| crystal | method | remark | result |
|---|---|---|---|
| single Sb atom on freestanding 1T-TiS₂ monolayer with one S vacancy in the top S layer | rev-vdW-DF2 on r2SCAN+rVV10 geometries | not checked against measurements | activation energy for passing through the sheet from above, starting from the landing site 2.86 eV; through-layer migration barrier for an atom landing on the lower face, relative to its landing site 2.13 eV |
| one Sb atom on free-standing graphene with a six-atom hole (one ring) | r2SCAN+rVV10 | not checked against measurements; the saddle is unconfirmed; leaving the opening costs more | cross-layer diffusion barrier starting at the landing site 0.01 eV |
| one gallium atom on an unsupported, defect-free monolayer of 1H-WS₂ | RPBE on r2SCAN+rVV10 geometries | not checked against measurements | cross-layer diffusion barrier starting at the landing site 6.06 eV |
| single Rh adatom on a free-standing h-BN monolayer containing a single B vacancy | HSE06+rVV10 on r2SCAN+rVV10 geometries | not checked against measurements; leaving the opening costs more | cross-layer diffusion barrier starting at the landing site 2.69 eV |
| one Hf atom on unsupported monolayer 1H-MoS₂ with a 21.8° tilt boundary of pentagon-heptagon pairs, Mo-Mo bonded | RPBE on r2SCAN+rVV10 geometries | not checked against measurements; leaving the opening costs more | cross-layer diffusion barrier starting at the landing site 1.74 eV |
| single Bi atom on freestanding 1T-HfSe₂ monolayer with one Se vacancy in the top Se layer | r2SCAN+rVV10 | not checked against measurements; may not be converged | activation energy for passing through the sheet from above, starting from the landing site 4.38 eV; through-layer migration barrier for an atom landing on the lower face, relative to its landing site 1.76 eV |
| Ir single atom on free-standing graphene with a V_C defect whose 3 nearest-neighbour atoms are substituted by N | RPBE on r2SCAN+rVV10 geometries | not checked against measurements; assumes that the spin changes freely; leaving the opening costs more | cross-layer diffusion barrier starting at the landing site 2.24 eV |
| 1T-PtS₂ monolayer, free-standing, with adjacent upper-face and lower-face S vacancies at minimum separation and one Co atom | RPBE on r2SCAN+rVV10 geometries | not checked against measurements; the saddle is unconfirmed; the empty opening is metastable; assumes that the spin changes freely; leaving the opening costs more | cross-layer diffusion barrier starting at the landing site 0.83 eV |
| lone Sr atom on a free-standing graphene membrane with a 21.8° tilt grain boundary consisting of pentagons and heptagons | HSE06+rVV10 on r2SCAN+rVV10 geometries | not checked against measurements | cross-layer diffusion barrier starting at the landing site 12.40 eV |
| one Rh atom on free-standing graphene with a divacancy whose 4 rim atoms are each terminated by one H | r2SCAN+rVV10 | not checked against measurements; a trap on the path costs more to leave; leaving the opening costs more | cross-layer diffusion barrier starting at the landing site 0.40 eV |
| 1T-PtSe₂ monolayer, free-standing, with adjacent upper-face and lower-face Se vacancies at minimum separation and one Au atom | RPBE on r2SCAN+rVV10 geometries | not checked against measurements; leaving the opening costs more | cross-layer diffusion barrier starting at the landing site 1.95 eV |
| one In atom on free-standing monolayer 1H-MoS2 with three empty S columns about one ring | HSE06+rVV10 on r2SCAN+rVV10 geometries | not checked against measurements | cross-layer diffusion barrier starting at the landing site 1.59 eV; permeation barrier across the sheet, referenced to the lowest-energy site 1.84 eV |
| one Li atom on free-standing pristine monolayer GaS | RPBE on r2SCAN+rVV10 geometries | not checked against measurements | cross-layer diffusion barrier starting at the landing site 1.17 eV |
| one palladium atom on free-standing graphene with a six-atom hole (one ring) whose 6 rim atoms are replaced by nitrogen | r2SCAN+rVV10 | not checked against measurements; the atom falls into the opening, which then holds it; leaving the opening costs more | cross-layer diffusion barrier starting at the landing site 0.00 eV |
| 1T-HfS₂ monolayer, free-standing, with adjacent upper-face and lower-face S vacancies at minimum separation and one Ni atom | rev-vdW-DF2 on r2SCAN+rVV10 geometries | not checked against measurements | cross-layer diffusion barrier starting at the landing site 1.25 eV |
| single K atom on freestanding 1H-WS₂ monolayer with two adjacent S vacancies in the top S layer | HSE06+rVV10 on r2SCAN+rVV10 geometries | not checked against measurements | activation energy for passing through the sheet from above, starting from the landing site 9.57 eV; through-layer migration barrier for an atom landing on the lower face, relative to its landing site 9.80 eV |